DFT results

## wurtzite gallium mononitride (P63mc), (N_i + H_i) complex, net magnetization 1 μB (q = +1), 0 μB (q = 0)
DD-r²SCAN results
remark: such values missed their lab check
vertical photoluminescence energy for electron capture at charge +1: 0.86 eV
vertical electron photoionization energy of the defect in charge state 0: 2.68 eV
classical (Franck-Condon) emission energy for radiative hole capture at charge 0: 1.01 eV
Franck-Condon photoionization energy for hole release from charge +1: 2.83 eV

## 2H-phase WS2 (P63/mmc) with 1% Sb-for-S substitution (dopant concentration 3.7×10²⁰ cm⁻³), layered bulk, neutral dopants in a periodic supercell, undoped r2SCAN+rVV10 lattice parameters, without SOC
r²SCAN on r²SCAN+rVV10 geometries results
remark: the same calculation in HSE06 missed its lab check
theoretical band gap change of the undoped host at the same hole concentration in a jellium background: 0.005 eV
hole optical mass in the jellium-doped pure host at equal carrier density: 0.713 mₑ
unscreened plasma energy Ep of the host crystal with the same hole density compensated by jellium instead of dopant ions: 0.843 eV